Calculated properties

Compound; Space group; System; Method; Remark; Result
PtH4; I41md, no. 109; (001) biaxial strain, ε = -2%; GGA-PBEsol; -; "cell length a 5.164 angstrom; c-axis length 5.761 angstrom; volumetric mass density 8.607 g/cm³; average nearest-neighbor distance 1.612 angstrom; minimum distance from Pt to its nearest neighbors 1.562 angstrom; maximum first-shell bond length around platinum 1.841 angstrom"
PbGeCO; R3m, no. 160; -; GGA-PBEsol; -; "cell length a 3.770 angstrom; c-axis length 15.39 angstrom; volumetric mass density 8.093 g/cm³; average nearest-neighbor distance 2.119 angstrom"
HfZr3Se8; Cmmm, no. 65; -; r²SCAN; doubtful: the cells may differ in a second way, such as a distortion that only some of them made, so their differences needn't come from the stated change; "cell length a 9.716 angstrom; c-axis length 4.408 angstrom"
HfZrSi2O8; I-4, no. 82; -; GGA-PBEsol; -; "cell length a 4.726 angstrom; c-axis length 10.41 angstrom; volumetric mass density 6.481 g/cm³; average nearest-neighbor distance 1.739 angstrom"